PBE0-D3(BJ)//ωB97X-D3(BJ) run on gas-phase dissociative ionization e⁻ + Ru(allyl)(cod) → Ru(allyl)⁺ + cod + 2 e⁻, cod: 1,5-cyclooctadiene (remark: not checked against measurements) finished: thermochemical threshold Eth(0 K) = 9.62 eV
B2GP-PLYP-D3(BJ)//ωB97X-D3(BJ) run on gas-phase dissociative ionization e⁻ + InF3(py) → InF2(py)⁺ + F + 2 e⁻, py: pyridine (remark: not checked against measurements) finished: thermochemical threshold Eth(0 K) = 11.66 eV
ωB97M-V//ωB97X-D3(BJ) run on gas-phase electron-impact dissociative ionization e + MoO2Cl2(OH2) → MoO2Cl2⁺ + H2O + 2e (remark: not checked against measurements) finished: thermochemical threshold Eth(0 K) = 12.02 eV
r2SCAN-D4//ωB97X-D3(BJ) run on the gas-phase dissociative ionization e⁻ + AlHCl2 → AlCl2 + H⁺ + 2 e⁻ (remark: not checked against measurements) finished: thermochemical threshold Eth(0 K) = 16.99 eV
CCSD(T)//ωB97X-D3(BJ) run on electron-impact fragmentation of CF3CH2CF3 gas into the cation CF3CH2CF2⁺ and the atomic anion F⁻, parent molecule: 1,1,1,3,3,3-hexafluoropropane (remark: not checked against measurements) finished: thermochemical threshold Eth(0 K) = 10.32 eV
B2GP-PLYP-D3(BJ)//ωB97X-D3(BJ) run on the gas-phase ion-pair formation e⁻ + CuF(dmap) → Cu(dmap)⁺ + F⁻ + e⁻, dmap: 1-dimethylamino-2-propoxo (remark: not checked against measurements) finished: thermochemical threshold Eth(0 K) = 8.20 eV
B2GP-PLYP-D3(BJ)//ωB97X-D3(BJ) run on O atom elimination from MoOF2 upon gas-phase electron capture to leave the MoF2⁻ anion (remark: not checked against measurements; a ground state's spin is unsure) finished: thermochemical threshold Eth(0 K) = 5.58 eV
B2GP-PLYP-D3(BJ)//ωB97X-D3(BJ) run on gas-phase dissociative ionization e⁻ + Mo(OMe)4 → Mo(OMe)3⁺ + OCH3 + 2 e⁻ (remark: not checked against measurements; a ground state's spin is unsure) finished: thermochemical threshold Eth(0 K) = 9.50 eV
CCSD(T)//ωB97X-D3(BJ) run on ionizing electron–GaBr3(CO) collision producing GaBr3 + CO⁺ + 2e in the gas phase (remark: not checked against measurements) finished: thermochemical threshold Eth(0 K) = 14.25 eV
PBE0-D3(BJ)//ωB97X-D3(BJ) run on gas-phase dissociative ionization e⁻ + SiCl4(NHMe2) → SiCl4 + HNMe2⁺ + 2 e⁻ (remark: not checked against measurements) finished: thermochemical threshold Eth(0 K) = 8.24 eV
r2SCAN-D4//ωB97X-D3(BJ) run on electron-impact fragmentation of GaF2(OH) gas into the cation GaF(OH)⁺ and the atomic anion F⁻ (remark: not checked against measurements) finished: thermochemical threshold Eth(0 K) = 10.45 eV
PBE0-D3(BJ)//ωB97X-D3(BJ) run on the gas-phase dissociative electron attachment e⁻ + InH(NH2)2 → InH(NH2)⁻ + NH2 (remark: not checked against measurements; a structure keeps a stray imaginary mode) finished: thermochemical threshold Eth(0 K) = 1.59 eV
B2GP-PLYP-D3(BJ)//ωB97X-D3(BJ) run on Cl atom elimination from WHCl3 upon gas-phase electron capture to leave the WHCl2⁻ anion (remark: not checked against measurements) finished: thermochemical threshold Eth(0 K) = 2.65 eV
PBE0-D3(BJ)//ωB97X-D3(BJ) run on CHF2⁺ + H + 2e⁻ channel in electron ionization of gaseous CH2F2 finished: thermochemical threshold Eth(0 K) = 12.90 eV
CCSD(T)//ωB97X-D3(BJ) run on the gas-phase dissociative electron attachment e⁻ + BOCl2 → BCl2⁻ + O (remark: not checked against measurements) finished: thermochemical threshold Eth(0 K) = 4.30 eV
r2SCAN-D4//ωB97X-D3(BJ) run on the gas-phase dissociative ionization e⁻ + AlCpH2 → AlCpH⁺ + H + 2 e⁻ (remark: not checked against measurements) finished: thermochemical threshold Eth(0 K) = 8.65 eV